Computed values

* ZnAg₄Ca₅ (#123), (110) surface plane, 5.2 Å thin film: PBEsol (remark: doubtful) density of states within about 0.2 eV of the Fermi energy 0.819 states/eV per atom
* MgPd2Cu (Fm-3m), (110) surface, 8.6 Å film: PBEsol density of states within about 0.2 eV of the Fermi energy 0.248 states/eV per atom
* Al₄CuTi₅ (#123): PBEsol density of states within about 0.2 eV of the Fermi energy 0.890 states/eV per atom, G_VRH 70.40 GPa, modulus of elasticity (Hill average) 177.6 GPa, C11 202.9 GPa, C12 71.01 GPa, C13 97.59 GPa
* Cu₅Au₆Ni (#71), (001) surface plane, 6.0 Å thin film: PBEsol density of states within about 0.2 eV of the Fermi energy 0.463 states/eV per atom
* Ti₂TaSiC₄ (#156), (11-20) surface plane, 8.2 Å thin film: r2SCAN density of states within about 0.2 eV of the Fermi energy 0.198 states/eV per atom
* Ti5In (Amm2), (010) surface, 7.3 Å film: HSE06 density of states within about 0.2 eV of the Fermi energy 0.666 states/eV per atom
* Nb₂Ta₂C₃, (11-20)-oriented film, around 8 Å in thickness, indices relative to the ordered structure's axes, outermost Ta exchanged for V: PBEsol density of states within about 0.2 eV of the Fermi energy 0.621 states/eV per atom, spin polarization near EF 2.78 %, maximum spin magnetic moment on a single atom 0.329 μB
* NiMoTiHf, (110)-oriented film, around 9 Å in thickness: HSE06 density of states within about 0.2 eV of the Fermi energy 0.529 states/eV per atom
* ZnRhRuTi (#216), (110) surface plane, 4.3 Å thin film: LDA density of states within about 0.2 eV of the Fermi energy 1.009 states/eV per atom
* RhCu3 (I4/mmm), (100) surface, 7.3 Å film: r2SCAN density of states within about 0.2 eV of the Fermi energy 0.752 states/eV per atom
* Ni₅Pd₇ (#12), (100) surface plane, 16.3 Å thin film: r2SCAN density of states within about 0.2 eV of the Fermi energy 0.801 states/eV per atom, spin polarization near EF -63.26 %, maximum spin magnetic moment on a single atom 1.148 μB
* Ru₃B (#63), (110) surface plane, 8.0 Å thin film: r2SCAN density of states within about 0.2 eV of the Fermi energy 1.036 states/eV per atom
* Ni₄CaSi₂ (#136), (001) surface plane, 9.0 Å thin film: PBEsol density of states within about 0.2 eV of the Fermi energy 0.688 states/eV per atom
* BiPdCa, (100)-oriented film, around 11 Å in thickness, indices relative to the ordered structure's axes, outermost Bi exchanged for Sb: HSE12 density of states within about 0.2 eV of the Fermi energy 0.218 states/eV per atom
* SnPt₅ (#65): r2SCAN density of states within about 0.2 eV of the Fermi energy 0.831 states/eV per atom
* SnGa₆ (#125), (100) surface plane, 8.6 Å thin film: PBEsol (remark: doubtful) density of states within about 0.2 eV of the Fermi energy 0.430 states/eV per atom